We ran hybrid DFT (HSE06) on LaRh2NiGa4 (R-3m) and found that its density of states within about 0.4 eV of the Fermi level is 0.365 states/eV per atom. When Zr5NiZn4 (P4/mmm) is calculated with SevenNet-0 (machine-learned potential), the volume is 18.2 Å³/atom.